Task: estimate the r2SCAN molecular dynamics result for one impact of a neutral 6.8 eV Xe atom on bare (111) face of Pt (target at 0 K, bombarded at 45° to the normal, line of incidence 0.70 and 1.57 Å from two Pt atoms in the top surface plane) (remark: one trajectory, not a mean).
Answer: greatest depth of the Xe (below the host's highest atom, negative above it) -1.77 Å, closest approach of the projectile to any Pt atom 2.17 Å and greatest recoil energy of any of the slab's Pt atoms 1.78 eV